Simulation summary

When ordered Si0.5Sn0.5 (#186) is calculated with LDA (remark: without LO-TO splitting), the highest zone-center phonon frequency is 356 cm-1.
We ran PET-OMat-S (machine-learned potential) on Cu2Mn3VO8 (#166) (remark: without LO-TO splitting) and found that its highest zone-center phonon frequency is 558 cm-1.
When ordered AlP0.5Sb0.5 (#160) ((0001)-plane biaxial strain: +0.8%) is calculated with PBEsol (remark: without LO-TO splitting), the highest zone-center phonon frequency is 411 cm-1.
When Ba2ZrPbO6 (#123) ((001)-plane biaxial strain: +2.4%) is calculated with SevenNet-l3i5 (machine-learned potential) (remark: without LO-TO splitting), the highest zone-center phonon frequency is 665 cm-1.
We ran PET-OMAD-S (machine-learned potential) on RhCuAl2 (#123) ((001)-plane biaxial strain: +2%) (remark: without LO-TO splitting) and found that its highest zone-center phonon frequency is 369 cm-1.
When K4GeCS6 (#8) (keeping the Ag4GeCS6 lattice) is calculated with PBE (remark: without LO-TO splitting), the highest zone-center phonon frequency is 910 cm-1.
When AgZnN (#194) is calculated with PET-OMat-S (machine-learned potential) (remark: without LO-TO splitting), the highest zone-center phonon frequency is 451 cm-1.
When ordered Sn0.75Ge0.25Se2 (#10) is calculated with MACE-MPA-0+D3(BJ) (machine-learned potential) (remark: without LO-TO splitting), the highest zone-center phonon frequency is 221 cm-1.